trigonal In1 Ni1 Pd3 Sn1 in P3m1, no. 156 was studied in r2SCAN, where its density of states within about 0.2 eV of the Fermi energy equals 0.461 states/eV per atom.